Computed values

r2SCAN ΔSCF on r2SCAN+rVV10 geometries gives a C atom (in C8H26N4Zr; bonded to 3 H and N; one of 8 alike) of reacted Zr(NMe2)4 (turned into C8H26N4Zr (with H2 from the slab, on O)) on (-111) face of monoclinic-phase HfO2 hydroxylated to 2.3 terminal and 2.3 bridging OH nm⁻² with 2.3 coadsorbed H2O nm⁻² (at a coverage of 0.76/nm²) (remark: its lab check passed, but had no case like this; other products may be lower) a C 1s binding energy (referenced to the vacuum level of the adsorbate-free surface, calibrated to one measured line) of 291.11 eV. r2SCAN+rVV10 gives the ligand transfer F* + BBr3 → Br* + BFBr2, which hands Br to a top Zn atom (originally bonded to 5 F) on ZnF2 (110) (1.65 nm² surface cell) (remark: the product has a lower form) a ZPVE correction to ΔE_rxn (separated products relative to separated reactants) of 0.02 eV. rev-vdW-DF2 predicts that interstitial F in the subsurface of ferromagnetic Co(0001) (F coverage of 2.1 atoms/nm², most favorable site 2.15 to 4.3 Å beneath the surface) has a maximum host-atom displacement of 0.73 Å and an elastic strain energy stored in the host lattice of 2.34 eV. r2SCAN+rVV10 predicts that acetylacetone (enol) adsorbed on GaN(10-10), with one OH on each top Ga and one H on each top N (molecularly adsorbed at 1.01 per nm²) has a Bader charge on the adsorbate (net, positive for electron loss) of 0.01 e and an E_vac(after adsorption) − E_vac(before adsorption) of -0.74 eV. harmonic transition-state theory on rev-vdW-DF2 predicts that the reaction AlH(CH3)2* → AlH(CH3)* + CH3* on Al-terminated Al3Ta(110) precovered with 17.2 Al per nm² (1.4 nm² cell) (remark: this method missed its lab check on clean surfaces' barriers; the barrier may be too high, as the path starts above the reactants' lowest state) has a log10 k_f(200 °C) in s⁻¹ of 8.1, a log10 k_f(300 °C) in s⁻¹ of 8.7, a log10 k_f(400 °C) in s⁻¹ of 9.2 and a common logarithm of the reaction probability per molecule striking the surface from the gas at 300 °C of 0.0. HISS gives a Ga vacancy near the interface of HfO2 on GaN(0001) (4.2 Å into the GaN from interface 2, the N face, (000-1), of GaN against HfO2, at a site bonded to 4 N) (remark: one site in one model; the same calculation in HSE06 missed its lab check) an E_t − E_v (-1/-2), GaN of 2.07 eV and an E_t − E_v (-2/-3), GaN of 2.50 eV. HSE06 predicts that dangling bond on a Ge atom bonded to three Ge, with added OH, near the interface of HfO2 on Ge(001) (d = 0.6 Å into Ge, interface 2: lower Ge(001)/HfO2) (remark: one site in one model; shallow levels aren't counted; a lower structure may be missing; the passivant also bonds to other atoms; a nearby site is lower; a lower state of another sort isn't counted; its depth differs with its charge) has a stable charge state throughout the Ge band gap of 0.00 e. HSE06 gives the Sb–Te complex (Sb_{Si}–Te_{Si}) in c-elemental silicon (charge 0, spin 1/2, about C3v symmetry, nucleus: Si with 4 Si at 2.35 to 2.36 Å, 3.87 Å from the atom with the most spin, mean of 3 alike) (remark: the cell is far too small for this state; the isotropic part lacks core polarization) a Fermi-contact hyperfine coupling a for silicon-29 of -8.89 MHz and an axial spin-dipolar term b of the ²⁹Si A-tensor (A∥ = a_iso + 2b) of -0.82 MHz. r2SCAN+rVV10 gives the Wulff shape of non-polar orthorhombic (Pbcn) ZrO2 (with water at a chemical potential of -1.0 eV from a free molecule's energy at 0 K, built from the faces (001), (010), (011), (100), (101), (110), (111)) (remark: not checked against measurements; the Pbcn crystal isn't quite a minimum) a proportion of the surface exposed as (010) faces of 2 %. r2SCAN+rVV10//rev-vdW-DF2 gives the surface step CHCHC* → CHC* + CH* on aluminum/copper-terminated η2-CuAl(001), cell axes b < c < a (remark: the same calculation in rev-vdW-DF2 missed its lab check; the surface itself rearranges; a much lower path may exist) an activation barrier relative to the adsorbed reactant of 1.62 eV. G0W0@ωB97X-D3(BJ)//ωB97X-D3(BJ) predicts that gaseous SF4Br (name: bromotetrafluorosulfur) (remark: not checked against measurements; a species has a lower, rearranged form) has an ionization energy of occupied level 7, counted from the highest, degenerate levels grouped of 16.7 eV, an ionization energy of occupied level 8, counted from the highest, degenerate levels grouped of 16.8 eV, an ionization energy of occupied level 9, counted from the highest, degenerate levels grouped of 17.1 eV, an ionization energy of occupied level 10, counted from the highest, degenerate levels grouped of 17.4 eV, an ionization energy of occupied level 11, counted from the highest, degenerate levels grouped of 18.2 eV and an ionization energy of occupied level 12, counted from the highest, degenerate levels grouped of 18.8 eV. BEEF-vdW on rescaled rev-vdW-DF2 geometries predicts that subsurface interstitial P under the Si/Ti-terminated TiSi(210) surface (axes b < c < a, 1.0 P atoms/nm², most stable site up to 2.15 Å deep) (remark: the same calculation in rev-vdW-DF2 missed its lab check on pure metals; metastable, as a structure with a displaced host atom lies over 1 eV lower) has a ΔE_abs for PH3(g) → P(abs) + 3/2 H2(g) (negative if exothermic) of 1.84 eV and an E_rel with respect to P_ads of 2.81 eV. HSE06 gives N on O's site next to S on O's site in alpha-quartz SiO2 (P3221) (charge 0, spin 1/2, about C1 symmetry) a total spin population on the N atoms of 0.76 electrons, a total spin population on the O atoms of 0.07 electrons, a total spin population on the S atoms of 0.15 electrons and a total spin population on the Si atoms of 0.02 electrons. PBE0-D3(BJ)/SMD//B3LYP-D4 with no outer waters gives the aqueous conversion of [WF3(OH)3]²⁻ (octahedral, triplet) to [WOF3(OH)]²⁻ (square pyramidal, singlet) (mass-balanced with liquid-phase water) (remark: not checked against measurements) a ΔG° at 25 °C of 62.0 kJ/mol. r2SCAN gives the B–N complex (B_{Al}–N_{i}) in wurtzite aluminium nitride (P63mc) (charge +1, Cs symmetry, atom: the defect's B, with 4 N as neighbours) (remark: the ground state's spin is unsure) a largest eigenvalue of the on-site force-constant matrix (all other atoms held fixed) of 20.1 eV/Å², a second-largest eigenvalue of the single-atom Hessian (all other atoms frozen) of 18.2 eV/Å² and an on-site force constant along the softest direction (all other atoms fixed) of 17.3 eV/Å². PBEsol (partly with r2SCAN force constants) + T-matrix and Boltzmann transport predicts that interstitial Al (Al_{i}) in corundum-type gallium sesquioxide (q = +3, n_def = 1 × 10²⁰ cm⁻³, no scattering by free carriers) (remark: the same calculation in r2SCAN missed its lab check on dopants that give free carriers; the defect's scattering is probably a little low) has a mean phonon-defect scattering rate at 1.5 THz (force-constant perturbation only) of 12 ns⁻¹, a mean phonon-defect scattering rate at 2 THz (force-constant perturbation only) of 43 ns⁻¹, a mean phonon-defect scattering rate at 3 THz (force-constant perturbation only) of 270 ns⁻¹, a mean phonon-defect scattering rate at 4 THz (force-constant perturbation only) of 160 ns⁻¹, a mean phonon-defect scattering rate at 6 THz (force-constant perturbation only) of 180 ns⁻¹ and a mean phonon-defect scattering rate at 8 THz (force-constant perturbation only) of 220 ns⁻¹. RPBE//r2SCAN+rVV10 gives the reaction Mo* + 2 CO(g) → Mo(CO)2(g) at the added Mo atom (originally bonded to 4 Mo) on (110) surface of molybdenum with one adatom (1.75 nm² surface cell) (remark: not checked against measurements) an energy change of the overall reaction per etched atom of 1.90 eV. HSE06 gives a substitutional Ni impurity at the Ti site (Ni_{Ti}) in anatase titanium(IV) oxide (charge -2, spin 1, about D2d symmetry, nucleus: Ti with 6 O at 1.86 to 2.03 Å, 2.99 Å from the atom with the most spin, mean of 4 alike) (remark: hardly checked against measurements for such a metal) a ⁴⁷Ti principal hyperfine coupling constant (smallest in magnitude) of -0.01 MHz, a ⁴⁷Ti hyperfine matrix eigenvalue with the second-largest absolute value of 0.38 MHz, a principal titanium-47 hyperfine parameter of greatest magnitude of 0.60 MHz and a core spin-polarisation contribution to the ⁴⁷Ti Fermi contact term of 0.03 MHz. PBEsol on HSE06 geometries predicts that the F–Ge complex (F_{O}–Ge_{La}) in A-type lanthanum sesquioxide (charge -1, spin 1/2, on the O site with 4 La at a mean 2.39 Å, about C1 symmetry, nucleus: F with 3 La at 2.45 to 2.50 Å and 2 O at 2.79 to 2.80 Å, part of the defect, 3.21 Å from the atom with the most spin) (remark: this charge is never the stable one; in a test radical the isotropic part was over 25% off the all-electron value) has an isotropic ¹⁹F hyperfine coupling constant of 15.2 MHz and an anisotropic ¹⁹F hyperfine constant b (A∥ = a + 2b) of 3.94 MHz. HSE06 gives Co on Sn's site in rutile SnO2 (P42/mnm) (charge 0, spin 1/2, about D2h symmetry, nucleus: Sn with 6 O at 2.06 to 2.07 Å, 5.85 Å from the atom with the most spin, mean of 4 alike) (remark: the isotropic part lacks core polarization) a Fermi contact term of the ¹¹⁹Sn hyperfine interaction of -2.78 MHz and a ¹¹⁹Sn dipolar hyperfine coupling T (A∥ = a_iso + 2T) of -0.09 MHz. r2SCAN predicts that rutile-phase GeO2 (space group P42/mnm) with 2.08% of the O atoms replaced by F (1.5×10²¹ cm⁻³) (periodic charge-neutral doping, pristine r2SCAN lattice constants, SOC not included) (remark: the same calculation in HSE06 missed its lab check) has a height of the Fermi level above the valence band top of 3.653 eV, a blue shift of the absorption edge of 1.436 eV, an electron effective mass from the plasma frequency of 0.499 m_e and an unscreened plasma frequency of 2.03 eV. HSE06 ΔSCF on r2SCAN+rVV10 geometries gives a surface Ge atom (bonded to 3 Ge, and to C of the adsorbate; 0.6 Å below the adsorbate-free surface's top heavy atom; one of 2 alike) beside intact adsorbed Ru(EtCp)2 on bare Ge(100) in the p(2×2) buckled-dimer reconstruction (at a coverage of 0.78/nm²) (remark: its lab check passed, but had no case like this; partly dissociated, with a bond stretched by over 18%; a 3p hole stands in for the 3d one) a Ge 3d5/2 binding energy (referenced to the vacuum level of the adsorbate-free surface, calibrated to one measured line) of 33.86 eV and a ΔE_B(Ge 3d5/2) relative to the substrate line of 0.04 eV. r2SCAN gives a near-interface N dangling bond back-bonded to three Ga atoms in Si3N4/GaN(1-100) (0.8 Å into the GaN from interface 1) (remark: one site in one model; the carrier is trapped on other atoms nearby; the same calculation in HSE06 failed its lab check on Si and SiC) an E_t − E_v (0/-1), GaN of 1.21 eV. binary-encounter-Bethe (BEB) theory on G0W0 levels//ωB97X-D3(BJ) predicts that gaseous GaMe2Br (name: bromodimethylgallium) (remark: not checked against measurements) has an electron ionization (EI) cross-section peak energy of 68 eV.